Calculated properties

[PET-MAD-S 1.6 (machine-learned potential)] Tl2HgSe2 (Pbam): heat of formation = -0.37 eV per atom
[DFT-PBEsol] Ti4GaC2Se (P-6m2, hexagonal), Nb replacing Ti (Nb_{Ti}) (site 2 of 2), 1 of 16 replaced: average DOS within approximately ±0.4 eV of the Fermi level = 0.327 states/eV per atom